DFT results

crystal	symmetry	method	remark	elastic constant C44 [GPa]	maximum spin magnetic moment on a single atom [Bohr magnetons]
VSe2	P42/mnm	r²SCAN	doubtful: it relaxed to a cell whose proportions differ from the given one's by over 8%	34.27	1.741